{"compound": "hexagonal GeO2", "system": "hafnium–nitrogen defect pair (Hf_Ge–N_O), charge +1, spin 1, about C1 symmetry, nucleus: O with 2 Ge at 1.74 Å, 3.04 Å from the atom with the most spin", "method": "HSE06", "atomic p spin population ρp (PAW sphere) [electrons]": 0.008}
{"compound": "α-quartz SiO2", "system": "aluminum–sodium defect pair (Al_Si–Na_i), charge +1, spin 1/2, about C1 symmetry, nucleus: O with 1 Si at 1.68 Å and 1 Al at 1.81 Å, with the most spin", "method": "HSE06", "remark": "HSE06, which gave the structure, may spread the hole too far", "atomic p spin population ρp (PAW sphere) [electrons]": 0.532}
{"compound": "alpha-Al2O3", "system": "calcium–germanium defect pair (Ca_Al–Ge_Al), charge -1, spin 1/2, about C3 symmetry, nucleus: O with 4 Al at 1.82 to 2.00 Å, 4.23 Å from the atom with the most spin, mean of 3 alike", "method": "HSE06", "remark": "this charge is never the stable one", "atomic p spin population ρp (PAW sphere) [electrons]": 0.003}
{"compound": "MgO", "space_group": "Fm-3m", "system": "B on Mg's site next to interstitial H, charge +1, spin 1/2, about Cs symmetry, nucleus: O with 1 B at 1.51 Å and 5 Mg at 2.10 to 2.38 Å, 1.51 Å from the atom with the most spin, mean of 2 alike", "method": "HSE06", "remark": "this charge is never the stable one", "atomic p spin population ρp (PAW sphere) [electrons]": 0.038}
{"compound": "wurtzite AlN", "space_group": "P63mc", "system": "Be on Al's site next to Ti on Al's site, charge +1, spin 1/2, about Cs symmetry, nucleus: N with 4 Al at 1.89 to 1.90 Å, 2.89 Å from the atom with the most spin, mean of 2 alike", "method": "HSE06", "atomic p spin population ρp (PAW sphere) [electrons]": 0.032}
{"compound": "ordered Hf0.5Zr0.5O2", "space_group": "Pc", "system": "fluorine–yttrium defect pair (F_O–Y_Hf), polar orthorhombic phase, Hf and Zr in alternate (001) planes, charge +1, spin 1/2, on the O site with 2 Hf and 1 Zr at a mean 2.11 Å, about C1 symmetry, nucleus: O with 2 Zr at 2.12 to 2.17 Å, 1 O at 2.35 Å and 1 Y at 2.35 Å, with the most spin", "method": "HSE06", "remark": "a lower, rearranged state exists", "atomic p spin population ρp (PAW sphere) [electrons]": 0.526}
{"compound": "beta-Si3N4", "space_group": "P63/m", "system": "Pd on Si's site, charge -2, spin 1, about Cs symmetry, nucleus: N with 3 Si at 1.73 to 1.77 Å, 3.11 Å from the atom with the most spin", "method": "HSE06", "atomic p spin population ρp (PAW sphere) [electrons]": 0.012}
{"compound": "baddeleyite (ZrO2)", "system": "fluorine–silicon defect pair (F_O–Si_Zr), charge 0, spin 1/2, on the O site with 4 Zr at a mean 2.21 Å, about C1 symmetry, nucleus: O with 1 Si at 1.67 Å and 2 Zr at 2.13 to 2.20 Å, 1.67 Å from the atom with the most spin", "method": "HSE06", "remark": "this charge is never the stable one", "atomic p spin population ρp (PAW sphere) [electrons]": 0.045}
{"compound": "ferroelectric orthorhombic HfO2", "system": "magnesium-for-hafnium substitution, charge -1, spin 1/2, about C1 symmetry, nucleus: O with 3 Hf at 2.02 to 2.21 Å, 2.6 Å from the atom with the most spin", "method": "HSE06", "remark": "this charge is never the stable one; the electron may be partly the host's own", "atomic p spin population ρp (PAW sphere) [electrons]": 0.059}
{"compound": "rutile SnO2", "space_group": "P42/mnm", "system": "N on O's site next to N on O's site, charge +2, spin 1, about C1 symmetry, nucleus: O with 3 Sn at 2.06 Å, 3.61 Å from the atom with the most spin", "method": "HSE06", "atomic p spin population ρp (PAW sphere) [electrons]": 0.025}
{"compound": "β-Ga2O3", "system": "iron–magnesium defect pair (Fe_Ga–Mg_Ga), charge +1, spin 3/2, on the Ga site with 6 O at a mean 2.00 Å and the Ga site with 6 O at a mean 2.00 Å, about C1 symmetry, nucleus: O with 1 Fe at 1.91 Å, 2 Ga at 1.91 to 2.07 Å and 1 Mg at 2.20 Å, 1.91 Å from the atom with the most spin", "method": "HSE06", "remark": "the ground state is unsure", "atomic p spin population ρp (PAW sphere) [electrons]": -0.021}
{"compound": "anatase TiO2", "space_group": "I4_1/amd", "system": "nitrogen–yttrium defect pair (N_O–Y_Ti), charge -1, spin 1/2, about C2v symmetry, nucleus: Ti with 5 O at 1.92 to 1.99 Å and 1 N at 1.97 Å, 1.97 Å from the atom with the most spin, mean of 2 alike", "method": "HSE06", "remark": "this charge is never the stable one", "atomic p spin population ρp (PAW sphere) [electrons]": -0.002, "d-projected spin magnetization within the atom's PAW sphere [electrons]": -0.025}